Within PBEsol+D3, the (100) face of Ag3Sb [Pmmn] (4.9 Å thick layer) is found to have a density of states within about 0.2 eV of the Fermi level of 0.205 states/eV per atom.
The (10-10) face of NbC (niobium(IV) carbide) [P63/mmc] (9.6 Å thick layer) was studied in DFT-LDA (remark: doubtful: it includes the strain energy of another functional's geometry), where its surface energy equals 2.43 J/m². In the lab, NbC (Fm-3m) shows a mean surface energy of 2.35 J/m².
Within GGA-PBE, a phosphorus substitutional in S (sulphur) [P3221] (on 1 of 27 sublattice sites) is found to have a lattice constant a of 5.225 Å, a lattice constant c of 4.388 Å, a mean distance from the doped site to its 2 nearest neighbours of 2.124 Å and a change in volume per atom of 2.627 %.
The (101) face of YCo2B2 [I4/mmm] (13.3 Å thick layer) was studied in GGA-PBE, where its work function equals 4.80 eV.
Within GGA-PBE, TiNbO4 [I-4m2] is found to have a net moment of 0.11 μB per atom.
The (100) face of CsVAs2Te7 [C2] (10.6 Å thick layer) was studied in AM05, where its work function equals 4.22 eV.
The (110) surface of zinc-blende AlP [F-43m] (5.8 Å film) was studied in PW91 (remark: doubtful: it includes the strain energy of another functional's geometry), where its surface energy equals 1.00 J/m².
Within SevenNet-l3i5 (machine-learned potential), IrCuAl3 [P3m1] is found to have an energy of formation of -0.63 eV per atom.
Within RPBE, Cd substituting for Ag in AgCl [R-3m] (under +2.4% of biaxial strain in the (111) plane, 25% Cd) is found to have a calculated gap between filled and empty levels of 0.000 eV.
Within GGA-PBEsol, the (100) surface of AgCu2Sn [Pmmn] (4.4 Å film) is found to have a mean distance to the nearest neighbour of 2.665 Å, a distance between the film's outermost nuclei of 2.559 Å and a shortest distance between two atoms of 2.638 Å.
Sn3GeSi2N8 [Pm] was studied in LAK (remark: doubtful: it includes the strain energy of another functional's geometry), where its energy of formation equals -0.27 eV per atom.
A neutral W-on-Mo antisite in WMoS3Se [P3m1] (24-atom cell) was studied in PBE+D3(BJ), where its calculated widest gap near the Fermi level equals 0.720 eV and its calculated gap between filled and empty levels equals 0.720 eV.